Calculated properties

rock-salt MnN [Fm-3m], F substituting for N, 1 in 16; DFT-LDA (remark: not the ground state); density of states within about 0.4 eV of the Fermi energy 0.731 states/eV per atom; electron spin polarization in an energy window around E<sub>F</sub> -2.79 %; net magnetic moment of the simulation cell (spin only) 47.87 Bohr magnetons; maximum site-projected spin moment 2.948 Bohr magnetons
Fe<sub>3</sub>Al [I4/mmm], (100) facet, 8.0 Å film; HISS; maximum site-projected spin moment 3.095 Bohr magnetons
ZrTaAg [P4/nmm]; PET-OMat-S (machine-learned potential); E<sub>form</sub> -0.07 eV atom⁻¹
WC-type ZrSe, (11-20) facet, 15.9 Å film; DFT-LDA; density of states within about 0.2 eV of the Fermi energy 0.600 states/eV per atom
Au<sub>2</sub>GeBi<sub>2</sub> [P-1], (010) facet, 12.0 Å film; r2SCAN meta-GGA; density of states within about 0.2 eV of the Fermi energy 0.430 states/eV per atom
MgW<sub>4</sub>Ir<sub>5</sub> [P4/mmm]; DFT (PBEsol); E<sub>form</sub> -0.30 eV atom⁻¹
Sr<sub>2</sub>IrCoSi<sub>2</sub> [P-4m2], point defect Fe<sub>Ir</sub>, 1 in 4; HSE06 hybrid DFT (remark: doubtful: it includes the strain energy of another functional's geometry); energy of substitution 2.78 eV
HgF2 [Fm-3m], Zn substituting for Hg, 1 in 16; HSE06 hybrid DFT; calculated largest gap near E<sub>F</sub> 2.939 eV; calculated gap between the highest occupied and lowest unoccupied levels 2.939 eV
La5PdCu2 [Fmmm], neutral La-on-Cu antisite, 32-atom cell; DFT (PBEsol); density of states within about 0.4 eV of the Fermi energy 1.167 states/eV per atom
HfZrCoSi<sub>2</sub> [I-4m2]; r2SCAN meta-GGA; volume per atom 16.7 Å³/atom
Nb<sub>3</sub>WCo<sub>2</sub> [P4/mmm]; optB88-vdW (remark: doubtful: the result may owe much to the strain of another method's geometry); magnetic moment per atom 0.49 Bohr magnetons per atom
SrPdSi3 [I4mm], As substituting for Si (5-fold site), 1 in 27; DFT (PBEsol); energy of substitution -0.18 eV